First-principles data

orthorhombic PbIn2O5 in #63
functional: DFT-HSE06
calculated band gap: 1.57 eV

SrAcRh in Pnma
functional: DFT-r2SCAN
shear modulus: 10 GPa
Young's modulus: 28 GPa

tetragonal Sc3HfIr4 in #123
functional: DFT-r2SCAN
elongation of the equilibrium shape: 1
flatness of the equilibrium shape: 1.06
mean surface energy of the equilibrium shape: 1.914 J/m²
formation energy of a 5 nm particle: -0.829 eV per atom
sphericity of the equilibrium shape: 0.93

Mg2Pd3Au in P21/m
functional: r2SCAN+rVV10
density: 10.07 g/cm³
energy above competing phases: 11 meV/atom
cohesive energy: 4.04 eV/atom
states at Fermi level: 0.37 per eV per atom

orthorhombic Y2RhSi in #38, elements: metals
functional: DFT-r2SCAN
energy of the cheapest swap of two unlike atoms: 0.56 eV

stannite Cu2CdSiTe4, temperature: 300
functional: Boltzmann equation in r2SCAN+rVV10
mean lattice thermal conductivity at 300 K by the Boltzmann equation in r2SCAN: 5.04 W/(m K)
lattice thermal conductivity in its worst direction at 300 K by the Boltzmann equation in r2SCAN: 4.25 W/(m K)
ratio of the best direction's lattice thermal conductivity to the worst's at 300 K by the Boltzmann equation in r2SCAN: 1.28
mean width of the phonons, as a share of their frequency, at 300 K by the Boltzmann equation in r2SCAN: 1.57 %
share of the lattice thermal conductivity that is tunnelling between modes at 300 K by the Boltzmann equation in r2SCAN: 1.94 %

Mg2TiIr3 in P-3m1
functional: DFT-r2SCAN
volume: 14.6 Å³ per atom

InGa35Se36 in P3m1
functional: HSE06+D3
net moment: 0.00 μB per atom

tetragonal CuInSnSe4 in #82, temperature: 300, doping: 20
functional: r2SCAN with spin-orbit coupling
conductivity mass with 10²⁰ electrons per cm³ at 300 K: 0.30 mₑ
peak power factor with electrons at 300 K for 10 fs: 1.4 μW/(cm K²)
peak power factor with electrons at 300 K for 10 fs along the best axis: 1.5 μW/(cm K²)
conductivity mass with 10²⁰ holes per cm³ at 300 K: 1.21 mₑ
peak power factor with holes at 300 K for 10 fs: 17.6 μW/(cm K²)
peak power factor with holes at 300 K for 10 fs along the best axis: 17.7 μW/(cm K²)

ZnIn4P4S in R3m
functional: HSE06+D3
calculated least direct gap: 1.49 eV
calculated band gap with spin-orbit coupling: 1.44 eV
density: 4.75 g/cm³
energy above competing phases: 39 meV/atom

Mn3Si in Fm-3m, (110) surface
functional: RPBE
adsorption energy of N by RPBE: -1.11 eV

hexagonal SrNi2Al9(20-21) slab in #191, no spin
functional: DFT-r2SCAN
work function: 4.09 eV

Pd6P in P21/c
functional: DFT-r2SCAN
net moment: 0.00 μB per atom

NASICON-type NaHf2(AsO4)3
functional: r2SCAN+rVV10
shear modulus: 44 GPa
Young's modulus: 112 GPa

monoclinic Cu2CdGeTeS3 in #8
functional: DFT-HSE06
calculated least direct gap: 1.25 eV

YCu2Sb2 in Cmcm, (131) surface
functional: DFT-r2SCAN
remark: perhaps lowered by a distortion
surface energy: 0.78 J/m²